DFT results

* Mg2NbNi3As3 [Imm2]: DFT (r2SCAN) D_calc 6.41 g/cm³, E_hull (compound itself excluded from the hull) -15 meV/atom, E_coh per atom 4.17 eV per atom
* NaLa(CO₃)₂ [#26]: DFT (PBE) theoretical smallest valence-to-conduction band separation at the same k-point 3.95 eV